Computed values

## H atom loss from gaseous CoH(CO)2 to form Co(CO)2
B2GP-PLYP-D3(BJ)//ωB97X-D3(BJ) results
remark: not checked against measurements; the double hybrid and the other functionals disagree; spin-contaminated
bond strength (BDE, 0 K): 1.24 eV

## C2F5CN(g) dissociating to CF2CN(g) and CF3(g), parent molecule: pentafluoropropionitrile
CCSD(T)//ωB97X-D3(BJ) results
remark: not checked against measurements
bond strength (BDE, 0 K): 3.81 eV

## gas-phase dissociation SnH3(iPr) → SnH3 + iPr
ωB97M-V//ωB97X-D3(BJ) results
remark: not checked against measurements
bond strength (BDE, 0 K): 2.56 eV

## the gas-phase dissociation Zr(NH2)(NMe2)2 → Zr(NMe2)2 + NH2
ωB97M-V//ωB97X-D3(BJ) results
remark: not checked against measurements; a ground state's spin is unsure; spin-contaminated
bond strength (BDE, 0 K): 4.43 eV